In$_3$Ga$_3$As$_2$P$_3$Sb [Pm] was studied in PBE, where its energy relative to the composition-weighted average of In$_3$Ga$_3$As$_5$Sb and In$_3$Ga$_3$P$_5$Sb in their Pm forms equals 4.398 meV atom⁻¹.